DFT results

[r²SCAN+rVV10] Hg2MnTi2S6 (C2/m): Mn–S nearest-neighbor distance = 2.35 Å, Ti–S nearest-neighbor distance = 2.40 Å, closest Hg–Hg contact distance = 2.88 Å
[DFT (r2SCAN)] WMoRu6 (P-6m2): Mo–Ru nearest-neighbor distance = 2.68 Å, closest Ru–Ru contact distance = 2.68 Å, W–Ru nearest-neighbor distance = 2.68 Å
[DFT (r2SCAN)] Ba3Pt2In9 (Immm, #71): Pt–In nearest-neighbor distance = 2.75 Å, closest In–In contact distance = 2.99 Å, Ba–In nearest-neighbor distance = 3.49 Å
[DFT (r2SCAN)] MgRuSi4 (I4/mcm, #140): closest Si–Si contact distance = 2.40 Å, Ru–Si nearest-neighbor distance = 2.52 Å, Mg–Ru nearest-neighbor distance = 2.61 Å
[DFT (r2SCAN)] La2Ir4GeP3 (P-4m2, #115): Ir–P nearest-neighbor distance = 2.36 Å, Ir–Ge nearest-neighbor distance = 2.43 Å, La–P nearest-neighbor distance = 3.19 Å
[r²SCAN+rVV10] C20H22B2N2O14 (P-1, #2): H–O nearest-neighbor distance = 0.97 Å, H–N nearest-neighbor distance = 1.06 Å, C–H nearest-neighbor distance = 1.08 Å, C–O nearest-neighbor distance = 1.23 Å, B–O nearest-neighbor distance = 1.36 Å, closest C–C contact distance = 1.38 Å
[DFT (r2SCAN)] V4Mo3Sn (P4/mmm, #123): V–Mo nearest-neighbor distance = 2.63 Å, V–Sn nearest-neighbor distance = 2.75 Å
[DFT (r2SCAN)] SrMgPt2In (I-4m2, #119): closest Pt–Pt contact distance = 2.63 Å, Mg–Pt nearest-neighbor distance = 2.73 Å, Pt–In nearest-neighbor distance = 2.73 Å, Sr–Pt nearest-neighbor distance = 3.33 Å